Calculated properties

At the rVV10 level, ordered In0.75Al0.25P0.5As0.5 (C2) (remark: doubtful: it includes the strain energy of another functional's geometry) shows a ΔEf of -0.28 eV/atom.
At the rVV10 level, copper tin oxide (CuSnO3) (Pmma) shows a density of electronic states g(E) within roughly 0.4 eV on either side of the Fermi level of 0.433 states/eV per atom, a spin polarization near the Fermi level of -61.42 % and a maximum spin magnetic moment on a single atom of 0.608 Bohr magnetons.
According to MS-PBEl, B1 Ga1 P2 (P3m1) (+1% uniaxial strain along [1-100]) has a cell volume per atom of 15.9 Å^3/atom.
At the DD-r2SCANH level, Al1 As1 Ca2 O6 (Fm-3m) (on the lattice of Sr2AlAsO6) shows a calculated minimum vertical band gap of 4.610 eV.